Computed values

- monoclinic SrFe₂SiO₅ in #11: r²SCAN+U heat of formation -2.4 eV/atom
- tetragonal Gd₂NbO₅ in #85: r2SCAN heat of formation -3.4 eV/atom
- Ta2Nb4C5 in C2/m: r2SCAN heat of formation -0.7 eV/atom
- tetragonal La₂AlO₄ in #139: r2SCAN heat of formation -3.4 eV/atom
- Ta2WC2 in I4/mmm: PBEsol heat of formation -0.4 eV/atom
- triclinic FeSnSe₂O₆ in #2: r²SCAN+U+rVV10 heat of formation -1.3 eV/atom
- orthorhombic Co₃Rh₅ in #38: r2SCAN heat of formation 0.0 eV/atom
- monoclinic FeSnSe₃ in #11: r²SCAN+rVV10 heat of formation -0.4 eV/atom
- tetragonal Hf₂TaC₂N in #129: r2SCAN heat of formation -1.3 eV/atom
- Co4Pt5Sb in P4/m: r2SCAN heat of formation -0.1 eV/atom
- tetragonal FeBeSi in #107: r2SCAN heat of formation -0.3 eV/atom
- rhombohedral BaBiMgOsO₆ in #146: HSE06 heat of formation -1.8 eV/atom
- cubic TiVZn₆ in #225: r2SCAN heat of formation -0.2 eV/atom
- AgZnGaSe3 in Cm: r²SCAN+rVV10 heat of formation -0.6 eV/atom
- tetragonal AgZn₂InSe₄ in #121: r²SCAN+rVV10 heat of formation -0.6 eV/atom
- triclinic NbVMn₄ in #1: r2SCAN heat of formation 0.0 eV/atom